{"compound": "orthorhombic Ba16Pt8O23Se", "space_group": "Amm2", "method": "DFT-r2SCAN", "theoretical band gap [eV]": 0.36}
{"compound": "monoclinic ZnSb2F8", "space_group": "C2/m", "method": "DFT-HSE06", "theoretical band gap [eV]": 5.68}
{"compound": "PdPtSe2", "space_group": "P42/m", "method": "DFT-HSE06", "theoretical band gap [eV]": 0.56}
{"compound": "rhombohedral RbSbO3", "space_group": "R-3", "method": "PBE0", "theoretical band gap [eV]": 5.26}
{"compound": "inverse spinel CuFe2O4", "space_group": "Imma", "method": "DFT-r2SCAN", "theoretical band gap [eV]": 0.57}
{"compound": "monoclinic BaZn(PO4)F", "space_group": "Cc", "method": "DFT-HSE06", "theoretical band gap [eV]": 6.33}
{"compound": "monoclinic CuNbMo2Se6", "space_group": "Pm", "method": "DFT-HSE06", "theoretical band gap [eV]": 0.89}
{"compound": "Li2CuGaAl2Ge6N12", "space_group": "Pc", "method": "DFT-HSE06", "theoretical band gap [eV]": 2.70}
{"compound": "monoclinic BeTa2Sb2O9", "space_group": "C2/c", "method": "DFT-r2SCAN", "theoretical band gap [eV]": 3.13}
{"compound": "monoclinic CsTaS3", "space_group": "P2_1", "method": "DFT-HSE06", "theoretical band gap [eV]": 1.21}
{"compound": "monoclinic Mg23SnMo8N32", "space_group": "Cm", "method": "r²SCANh", "theoretical band gap [eV]": 2.03}
{"compound": "MgGe2SeCl4", "space_group": "P3m1", "method": "DFT-HSE06", "theoretical band gap [eV]": 2.63}